Computed values

amorphous InGaZnO4 (cooled at 3 K/ps), In atom (bonded to 6 O; 2.68 Å from the defect) at interstitial H (charge -1; as a hydroxyl; nearest metals Zn at 2.4 Å, Ga at 2.5 Å, In at 2.6 Å, In at 2.7 Å and Zn at 3.0 Å) | LAK on r²SCAN geometries (remark: such values missed their lab check, which had only other elements; a learned potential made the glass; it may ionize in a larger cell; metals trap two of the electrons, and in HSE06 such forms are almost never as stable as charge +1; includes a lasting rearrangement of the glass) | QCC C_Q for In-115: 124 MHz
a-SiO2 (4.1 OH/nm²), reaction O-H* + WF6 → O-WF5* + HF at a full inhibitor layer of (dimethylamino)trimethylsilane (bound by SiMe3(NMe2) + H* → SiC3H9* + C2H7N; 2.8 per nm²), less one molecule per cell,, 1.45 nm² slab cell, gas phase at 10 Pa | transition-state theory on r²SCAN+rVV10 (remark: not checked against measurements; one patch of a glass that a learned potential made; the slab has a lower form; with estimated vibrations) | log10 of the net rate per site in s⁻¹ at 250 °C, ignoring competing reactions: -5.7 | log10 of the net rate per site in s⁻¹ at 400 °C, ignoring competing reactions: -4.5 | log10 of the net rate per site in s⁻¹ at 550 °C, ignoring competing reactions: -3.7
Mg in place of Hf in the a-HfO2 stack between TiN(001) electrodes, with an added 5.2 O/nm², 3.1 Å from the electrode's outer plane at interface 1, in the amorphous HfO2, at a site bonded to 1 N + 7 O, 8.6×10¹³ per cm² | r²SCAN (remark: one site in one model; includes a wider rearrangement of the stack; only its sign was checked against measurements) | electron barrier shift (positive for an increase in effective work function): 0.13 eV
Mo (110), bare, Si(NCO)4 adsorbed, 1.12 nm² of surface per supercell | r²SCAN+rVV10 | adsorption energy for molecular (undissociated) adsorption, negative if favorable: -5.17 eV
amorphous ternary oxide containing indium and zinc in a mole ratio of 2 to 1, Zn atom (neighbours O at 1.92, 1.96 and 1.97 Å; H at 1.72 Å; nearest metal In at 3.05 Å; 1.72 Å from the defect) at interstitial H (charge -1; as H on metal; nearest metals Zn at 1.7 Å, In at 1.8 Å, Zn at 3.0 Å, In at 3.2 Å and In at 3.3 Å) | r²SCAN (remark: not checked against measurements; a learned potential made the glass; usually not the lowest form at this charge; without the cell's charged background, about 0.2 eV higher per unit of positive charge; with the core hole its sign may differ) | initial-state chemical shift of the Zn 1s binding energy from its mean in the defect-free film: 0.45 eV | ΔE_B(Zn 1s, initial state) with respect to the same site in the defect-free cell: 0.28 eV
otherwise H-covered Si(001) with a (2×1) reconstruction, reaction AsH2* + H* → AsH* + H2(g) (elimination from an adsorbed fragment; the group's H leaves with the other site's H, and its As atom bonds to that site) at the two atoms of one dimer (Si-AsH2 and Si-H), slab model with a 2.36 nm² lateral cell | HSE06-D3(BJ)//r²SCAN+rVV10 with a CCSD(T) cluster correction (remark: not checked against measurements) | overall reaction energy, products separated: 1.02 eV | surface reaction energy excluding product desorption: 0.94 eV | desorption energy of the gaseous product: 0.08 eV
NH2/NH-terminated amorphous Si3N4 (4.3 NH2/nm², 4.3 NH/nm²), reaction [CH3O3S]* + Ru(tmm)(CO)3 → [CH3O3S]Ru(tmm)(CO)2* + CO (Ru(tmm)(CO)3 = tricarbonyl(trimethylenemethane)ruthenium) at a full inhibitor layer of methanesulfonic acid (bound by MeSO3H + NH2* → CH3SO3* + NH3; 3.4 per nm²), less one molecule per cell,, 1.16 nm² of surface per supercell | HSE06-D3(BJ)//r²SCAN+rVV10 (remark: not checked against measurements; an unconfirmed saddle; its edge-sharing tetrahedra may be unusually reactive; one patch of a glass that a learned potential made; the slab has a lower form) | apparent activation energy relative to the separated reactants: 1.23 eV | E_a from the adsorbed state: 1.94 eV
calcium- and hafnium-codoped wurtzite Al0.75Sc0.25N, with 8.33% and 8.33% of cation sites occupied, respectively, fully relaxed, single Al28Sc12Hf4Ca4N48 SQS, single domain | r²SCAN+rVV10 (remark: this method missed its lab check) | piezoelectric modulus d33: 27.8 pm/V | piezoelectric modulus d31: -10.3 pm/V | piezoelectric modulus d15: -2.9 pm/V | effective d33,f of a film clamped by its substrate, along c: 13.74 pm/V
CH3 adsorbed on Ru(0001), with a full layer of H in fcc hollows, coverage 0.99 per nm², intact | r²SCAN+rVV10 (remark: at best metastable, as a reacted form is lower in r2SCAN+rVV10) | shortest bond from adsorbate C to surface Ru: 2.21 Å | largest C-H bond length change, adsorbed minus free molecule: 0.010 Å
polar orthorhombic zirconium dioxide, Pd substituting for Zr | DD-RSH-CAM | shortest Pd–O bond length, q = -4: 2.04 Å | off-center displacement of Pd (charge state -4): 1.19 Å
antipolar Pbca HfO2 co-doped with 6.25% La and 6.25% Sc on the cation sublattice and charge-compensated by 3.12% vacancies on the O sublattice, relaxed lattice parameters and positions (zero stress), one Hf28La2Sc2O62 SQS, no configurational averaging | r²SCAN (remark: not checked against measurements) | pseudocubic short-axis length: 5.026 Å | median of the three pseudocubic lattice parameters: 5.118 Å | longest edge of the pseudocubic cell: 5.257 Å
rutile TiO2 with 1 Ca for Ti and 1 O vacancy in 12 formula units, lowest arrangement found, stress-free, space group Pm, the ideal rutile cell's axes a ≤ b | r²SCAN+rVV10 (remark: not checked against measurements; the rutile cell is partly reconstructed; the rutile cell can't hold a distortion that may lower it) | lattice parameter a: 4.617 Å | b lattice parameter: 4.617 Å | lattice constant c: 2.966 Å | cell volume per formula unit: 31.61 Å^3 | maximum angular distortion of the unit cell from 90°: 1.0 °
As-doped 3C-SiC (F-43m) with 3.12% of the C sites substituted (1.5×10²¹ cm⁻³), periodically doped with neutral impurities, r2SCAN cell parameters from before doping | r²SCAN (remark: not checked against measurements) | average linear lattice expansion if the cell were free to relax: 0.748 % | dopant-induced linear strain normalized to dopant density: 4.95 Å^3 | calculated strain-only band gap change ΔE_g on doping: 0.015 eV
dissociative electron ionisation of isolated Re(OH)2 (products: Re(OH), OH⁺, 2 e⁻) | ωB97M-V//ωB97X-D3(BJ) (remark: not checked against measurements; a ground state's spin is unsure) | thermochemical threshold at 0 K: 17.54 eV
Hf adatom on a freestanding 2H-MoSe2 monolayer | HSE (remark: the same atoms are lower as another defect; the spin is unsure; such sites, shapes and spins missed their lab check) | total spin magnetization for charge state +2: 2 Bohr magnetons
a-InGaZnO (In:Ga:Zn = 4:2:3), Ga atom (neighbours O at 1.81, 1.84, 1.85 and 1.93 Å; nearest metal Ga at 3.15 Å; 3.72 Å from the defect) at interstitial H (charge +1; as a hydroxyl; nearest metals Ga at 2.3 Å, Zn at 2.4 Å, Ga at 2.8 Å, In at 3.1 Å and Zn at 3.2 Å) | HSE06 on r²SCAN geometries (remark: such values missed their lab check; a learned potential made the glass) | nuclear quadrupole coupling constant C_Q of ⁷¹Ga: -19.9 MHz | quadrupole asymmetry parameter η: 0.84
amorphous In-Ga-Zn oxide (In:Ga:Zn = 2:3:1), In atom (with a share of the trapped electrons; neighbours O at 2.12, 2.15, 2.23 and 2.42 Å; nearest metal In at 2.95 Å; 1.82 Å from the defect) at an O vacancy holding one H (charge -1; as H on metal; the missing O was bonded to 2 In, 1 Ga and 1 Zn; nearest metals In at 1.5 Å, In at 1.8 Å, In at 2.6 Å, In at 2.8 Å and Ga at 3.4 Å) | HSE06 on r²SCAN geometries (remark: such values missed their lab check, which had only other elements; a learned potential made the glass; metals trap two of the electrons, and in HSE06 such forms are almost never as stable as charge +1) | QCC C_Q for In-115: 246 MHz | quadrupole asymmetry parameter η: 0.62
breakdown of CCHCHCCCH2CH2CO already adsorbed on iridium (211) into CH2CH2CCCHCHC* and CO* | rev-vdW-DF2 (remark: not checked against measurements) | ΔE_r (each adsorbed species calculated separately): -0.70 eV
the gas-phase dissociative ionization e⁻ + AlCl2(NC4H8) → AlCl2⁺ + NC4H8 + 2 e⁻, ligand: pyrrolidino | ωB97M-V//ωB97X-D3(BJ) (remark: not checked against measurements) | thermochemical threshold at 0 K: 11.74 eV
wurtzite CoO(0001) with 5.7 bridging OH per nm² (a model of cobalt's native oxide), reaction [C4H9S]* + HfCl4 → Cl* + [C4H9S]HfCl3 at a full inhibitor layer of butanethiol (bound by BuSH + OH* → C4H9S* + H2O; 5.7 per nm²), 1.40 nm² cell, gas at 10 Pa | transition-state theory on r²SCAN+rVV10 (remark: not checked against measurements; from a constrained structure, not a true saddle; the final products' energy is unknown; with estimated vibrations) | log10 of the net rate per site in s⁻¹ at 150 °C, ignoring competing reactions: -31.9 | log10 of the net rate per site in s⁻¹ at 250 °C, ignoring competing reactions: -26.0 | log10 of the net rate per site in s⁻¹ at 350 °C, ignoring competing reactions: -22.0
indium(III) arsenide, Mg substituting for In, q = -1 | HSE | diagonal element of the isotropic on-site force-constant matrix of Mg: 6.0 eV/Å²
m-hafnia, Cr substituting for Hf, charge 0, spin 1, about C1 symmetry, nucleus: O with 1 Cr at 2.06 Å and 3 Hf at 2.17 to 2.26 Å, 2.06 Å from the atom with the most spin | PBEsol on HSE06 geometries | ¹⁷O hyperfine coupling (A_xx + A_yy + A_zz)/3: 0.51 MHz | ¹⁷O dipolar hyperfine coupling T (A∥ = a_iso + 2T): 1.81 MHz | quadrupolar coupling constant χ of oxygen-17: -1.92 MHz | spin density integrated over the atom's Voronoi cell: -0.005 electrons
osmium in P63/mmc, freestanding (11-20) thin film (t = 1.78 nm), 13 ML thick | RPBE on rescaled r²SCAN geometries (remark: the relaxation wasn't fully converged; functionals differ widely on its moments) | Fermi-level DOS per atom: 1.00 states/(eV atom)
AlF3 adsorbed on Rh(211) | detailed balance with unit sticking on RPBE//rev-vdW-DF2 (remark: the same calculation in rev-vdW-DF2 missed its lab check on binding energies) | log10 k_des(200 °C) in s⁻¹: 7.4 | log10 k_des(300 °C) in s⁻¹: 8.8 | log10 k_des(400 °C) in s⁻¹: 9.8